{"formula": "Cu2CdHfSe2Te2", "sg": "Fmm2", "xc": "PBEsol", "formation energy per atom [eV atom⁻¹]": -0.39}
{"formula": "Nb1 O3 Tl1", "sg": "R3m", "xc": "WC", "formation energy per atom [eV atom⁻¹]": -2.12}
{"formula": "B1 Ni6 Sn2", "sg": "Fm-3m", "xc": "PBEsol", "formation energy per atom [eV atom⁻¹]": -0.28}
{"formula": "ZrTi3Pb2O4", "sg": "Amm2", "xc": "HSE06", "formation energy per atom [eV atom⁻¹]": -2.03}
{"formula": "Ga3 In3 N8 Sc2", "sg": "P3m1", "xc": "BLYP", "remark": "doubtful: it includes the strain energy of another functional's geometry", "formation energy per atom [eV atom⁻¹]": -0.45}
{"formula": "Al1 Cu2 In1 Se3 Te1", "sg": "P1", "xc": "MACE-MPA-0+D3(BJ) (machine-learned potential)", "formation energy per atom [eV atom⁻¹]": -0.42}
{"formula": "Ge1 Mo1 Ti1", "sg": "Pmm2", "xc": "r2SCAN", "formation energy per atom [eV atom⁻¹]": -0.44}
{"formula": "Al2 As2 B1 Sb1", "sg": "Imm2", "xc": "PBEsol", "formation energy per atom [eV atom⁻¹]": -0.10}
{"formula": "Sc3WRu4", "sg": "P4/mmm", "xc": "HSE06", "formation energy per atom [eV atom⁻¹]": -0.60}
{"formula": "Cd1 Pb1 S4 Sn2", "sg": "C2/m", "xc": "r2SCAN", "formation energy per atom [eV atom⁻¹]": -0.56}
{"formula": "CaB2SiS6", "sg": "P1", "xc": "r2SCAN", "formation energy per atom [eV atom⁻¹]": -0.94}
{"formula": "Ga2 Pt2 Sc1 Zn2", "sg": "R-3m", "xc": "PBEsol", "formation energy per atom [eV atom⁻¹]": -0.71}
{"formula": "Sc2HfGa", "sg": "P4/mmm", "xc": "r²SCAN+SOC", "formation energy per atom [eV atom⁻¹]": -0.33}
{"formula": "As2 In5 P3", "sg": "C2", "xc": "LDA", "formation energy per atom [eV atom⁻¹]": -0.21}
{"formula": "As2 Cd1", "sg": "I4₁22", "xc": "PET-MAD-S 1.6 (machine-learned potential)", "formation energy per atom [eV atom⁻¹]": -0.14, "lab value": "formation enthalpy -17.5 kJ/mol, or -0.0605 eV/atom (tetragonal, 298 K)"}
{"formula": "Bi2 Ca1 O6 Zr1", "sg": "R3", "xc": "PBEsol", "formation energy per atom [eV atom⁻¹]": -2.29}
{"formula": "Ga3 In1 S2 Se4", "sg": "P1", "xc": "PBEsol", "formation energy per atom [eV atom⁻¹]": -0.57}
{"formula": "Al3 As5 B2", "sg": "Imm2", "xc": "TPSS", "remark": "doubtful: it includes the strain energy of another functional's geometry", "formation energy per atom [eV atom⁻¹]": -0.14}
{"formula": "Al2 Se5", "sg": "I4/m", "xc": "HSE06", "formation energy per atom [eV atom⁻¹]": -0.65}
{"formula": "Cu1 Ir1 Zn4", "sg": "I4/mmm", "xc": "HSE06", "formation energy per atom [eV atom⁻¹]": -0.28}
{"formula": "As1 Ge2 Pb2 Sb3 Sr2", "sg": "Cm", "xc": "MACE-MPA-0 (machine-learned potential)", "formation energy per atom [eV atom⁻¹]": -0.34}
{"formula": "B2 C1 Ir2 Y1", "sg": "I4/mmm", "xc": "PBEsol", "formation energy per atom [eV atom⁻¹]": -0.58}
{"formula": "Al1 In3 P3 Sb1", "sg": "Pmm2", "xc": "r2SCAN", "formation energy per atom [eV atom⁻¹]": -0.37}
{"formula": "Au1 La1 Sc1 Si2", "sg": "I-4m2", "xc": "r2SCAN", "formation energy per atom [eV atom⁻¹]": -0.83}